| Formula | Case | Method | Remark | Ground-state QTAIM charge of Si [e] | Final-state Bader charge of Si, including the core-hole charge [e] |
|---|---|---|---|---|---|
| bare β-Si3N4(10-10) | surface Si atom (bonded to 3 N, and to Br of the adsorbate; 0.2 Å above the adsorbate-free surface's top heavy atom) beside intact adsorbed HBr, coverage 0.76 per nm² | r2SCAN on r2SCAN+rVV10 geometries | at best metastable, as a reacted form is lower | 2.97 | 2.81 |